Computed values

[HSE03] beta-magnesium silicide, +2.4% uniaxial strain along [111]: computed band gap = 0.37 eV; vs experimental value: unstrained Mg2Si (antifluorite, Fm-3m): band gap = 0.77 eV (0 K)
[hybrid DFT (HSE06)] ordered Sc0.5In0.5N in P-4m2, No. 115, +1% biaxial strain in the (001) plane: computed band gap = 2.40 eV